Calculated properties

According to HSE, Li<sub>2</sub>USnSe<sub>4</sub> [P2/m] has a theoretical least direct gap of 1.20 eV.